Computed values

## wurtzite GaN (space group P63mc), Mn on Ga's site next to Sc on Ga's site, charge +2, spin 1, about Cs symmetry, nucleus: Ga with 4 N at 1.92 to 2.06 Å, 3.27 Å from the atom with the most spin, mean of 2 alike
r2SCAN on HSE06 geometries results
remark: the isotropic part lacks core polarization; in a test radical the isotropic part was over 25% off the all-electron value
isotropic ⁶⁹Ga hyperfine coupling a: 28.3 MHz
axial ⁶⁹Ga hyperfine coupling b (A∥ = a + 2b): 1.76 MHz